DFT results

Crystal	Symmetry	System	Functional	Cell spin magnetic moment [μB]	Largest single-site spin moment (m_max) [μB]
CoRh4Fe5	P4/m	platinum replacing iron (8-fold site), 20% Pt doping	PW91	17.21	2.975